We ran PBE+D3(BJ) on vanadium(II) bromide (P-3m1) (remark: not the ground state) and found that its stiffness matrix element C44 is 7.68 GPa, its largest atomic spin magnetic moment is 2.641 μB and its isotropic Poisson ratio (VRH) is 0.264.
We ran PET-OMAD-S (machine-learned potential) on AlC2Mo3 MAX phase and found that its stiffness matrix element C44 is 137.7 GPa, its isotropic Poisson ratio (VRH) is 0.291, its polycrystalline longitudinal elastic wave velocity vl is 6.711 km/s, its aggregate shear-wave velocity VS is 3.641 km/s and its ΘD (elastic) is 526.8 K.